Computed values

1. PdNiCu2 in R-3m, (11-20) surface, 7.8 Å film: HSE06 calculated band gap Eg 0.0 eV
2. Zr2CoGe in P21/m: HISS calculated band gap Eg 0.0 eV
3. ordered Hg0.6Zn0.4Te(11-20) surface in R3m, rhombohedral, slab thickness = 4.5 Å: PBEsol calculated band gap Eg 1.6 eV
4. Mn2Fe2Co in Fmmm, orthorhombic: PBEsol+DMFT calculated band gap Eg 0.0 eV
5. Zr8NO2, (10-10) film, about 12 Å thick (on the ordered crystal's own axes), with C for the outermost O: HSE06 calculated band gap Eg 0.0 eV
6. Sc2LiAgHf2Se8 in Imm2, orthorhombic: SG4 calculated band gap Eg 0.5 eV
7. thallium(I) telluride (Tl2Te) in P-3m1, trigonal: HSE06 calculated band gap Eg 0.4 eV
8. CrCo5, (100)-oriented film, film thickness ~7 Å, {110}-oriented with respect to the parent cubic axes, Rh in place of the outermost Co: PBEsol+DMFT calculated band gap Eg 0.0 eV
9. potassium cuprate(III) (KCuO2) in Cmcm, orthorhombic, (100) slab, slab thickness = 4.5 Å: PBEsol calculated band gap Eg 0.9 eV
10. A15 tungsten: r²SCAN calculated band gap Eg 0.0 eV; vs lab value: band gap = 0 eV (β, a metal, no gap)
11. Ba2Pb(001) surface in Pnma, orthorhombic, slab thickness = 21.2 Å: r²SCAN calculated band gap Eg 0.0 eV
12. ordered Ge0.2Si0.8 in I41/amd, tetragonal: r²SCAN calculated band gap Eg 0.7 eV; vs lab value: Ge0.2Si0.8 (alloy, amorphous): optical gap = 1.62 eV (film, hydrogenated (a-Si1-xGex:H), glow discharge)
13. CsRhS2 in C2/m, monoclinic: PBEsol+DMFT calculated band gap Eg 1.4 eV
14. VNi2Te3 in P21/m, monoclinic: rVV10 calculated band gap Eg 0.0 eV
15. YPdGa2(010) surface in Cmcm, orthorhombic, slab thickness = 5.0 Å: r²SCAN calculated band gap Eg 0.0 eV
16. Sc3SiN in P4/mbm, (100) surface, 6.0 Å film: HSE06 calculated band gap Eg 0.0 eV
17. Ba4AsBr5 in Immm: HSE03 calculated band gap Eg 2.0 eV
18. SnBiSe3 in P21/m, monoclinic: WC calculated band gap Eg 0.0 eV
19. LaNbPO(100) surface in P4/nmm, tetragonal, slab thickness = 10.0 Å: PBEsol+DMFT calculated band gap Eg 0.0 eV
20. ordered LiBa0.5Sr0.5Sb(11-20) surface in P-3m1, trigonal, slab thickness = 7.2 Å: LDA calculated band gap Eg 0.7 eV
21. Ba3Pd7In2, (100)-oriented film, roughly 14 angstroms thick, using the ordered phase's crystallographic axes, outermost indium atoms replaced by gallium: HSE06 calculated band gap Eg 0.0 eV
22. RhCu5(10-10) surface in R32, rhombohedral, slab thickness = 3.8 Å: PBEsol calculated band gap Eg 0.0 eV
23. InNbO3 in R-3, rhombohedral, nanosheet, 1L: GW (G₀W₀@r2SCAN) calculated band gap Eg 4.8 eV
24. LaRu2B2 in Fddd, (010) surface, 6.8 Å film: HSE06 calculated band gap Eg 0.0 eV